Computed values

GGA-PBEsol predicts that B$_{2}$NP (space group P-4m2) has a shear modulus (Hill average) of 214.9 GPa, a Young's modulus (Hill average) of 492.6 GPa, an elastic constant C11 of 516.6 GPa, an elastic constant C12 of 39.50 GPa and an elastic constant C13 of 118.7 GPa.
PET-OMAD-S (machine-learned potential) gives Al$_{2}$GaP$_{3}$ (space group Immm) a shear modulus (Hill average) of 39.63 GPa, a Young's modulus (Hill average) of 105.4 GPa, a Poisson's ratio (Hill average) of 0.330, a longitudinal speed of sound in a polycrystal of 6.476 km/s, a transverse speed of sound in a polycrystal of 3.259 km/s and an elastic Debye temperature of 431.2 K.
PET-OMat-S (machine-learned potential) predicts that Ru$_{3}$WN$_{4}$ (space group P3m1) has a shear modulus (Hill average) of 133.6 GPa, a Young's modulus (Hill average) of 348.7 GPa, an elastic constant C11 of 447.8 GPa, an elastic constant C12 of 178.3 GPa, an elastic constant C13 of 223.8 GPa and an elastic constant C33 of 564.2 GPa.
PET-OMat-S (machine-learned potential) gives Ni6Ga4AlIn (space group I4/mmm, #139) a shear modulus (Hill average) of 47.26 GPa, a Young's modulus (Hill average) of 127.8 GPa, a highest zone-centre vibration of the computed cell of 253.7 cm⁻¹, an energy of mixing from Ni3Ga2Al and Ni3Ga2In in the P4/mmm structure of 25.02 meV/atom, a Poisson's ratio (Hill average) of 0.352 and a longitudinal speed of sound in a polycrystal of 4.986 km/s.